[GGA-PBEsol] Al4Cu2Ni3Pt [P3m1, No. 156]: volume = 13.6 Å³ per atom